First-principles data

Calculations on free-standing monolayer h-BN with a triangular nine-atom hole (six B and three N) whose 9 rim atoms each carry one H (in a periodic sheet of 96 atoms) with HSE06-D3(BJ) on r2SCAN+rVV10 geometries yield a computed gap between the filled and empty levels at Γ of 5.16 eV.